Computed values

the gas-phase dissociative ionization e⁻ + CrO2(OH) → CrO2⁺ + OH + 2 e⁻
functional: CCSD(T)//ωB97X-D3(BJ)
remark: not checked against measurements; some of this molecule's thresholds have a large triples correction; spin-contaminated
thermodynamic threshold (T = 0 K): 13.60 eV

one Ga interstitial in phosphorus-doped silica glass with one P per eight Si, defect charge 0, energetically preferred site of each cell, arithmetic mean over cells
functional: HSE06 on r2SCAN geometries
remark: not checked against measurements; the glass is a bond-switching model
insertion energy relative to an isolated Ga atom: -0.23 eV

a-In–Ga–Zn–O with cation ratio In:Ga:Zn = 5:1:6, O atom (bonded to 1 In and 3 Zn; 3.62 Å from the defect) at an O vacancy (charge 0; the missing O was bonded to 2 In and 1 Ga; nearest metals Ga at 1.5 Å, In at 1.8 Å, Zn at 3.2 Å, In at 3.3 Å and Zn at 3.4 Å)
functional: r²SCAN
remark: such values missed their lab check; a learned potential made the glass; includes a lasting rearrangement of the glass
oxygen-17 quadrupolar coupling C_Q: 1.99 MHz
asymmetry η$_Q$ of the quadrupole coupling tensor: 0.61

HfO2/SiO2 on Si(001), Si atom (bonded to 4 Si at 2.35 to 2.36 Å; 7.2 Å into the Si from the Si/SiO2 interface at the channel's upper face) in a stack
functional: HSE06 ΔSCF
remark: atoms' shifts narrowly missed their lab check; one small model of the interface; the frozen core made Si's shifts 12% too large in test molecules
ΔBE(Si 2p) vs. the mean in the Si interior: 0.00 eV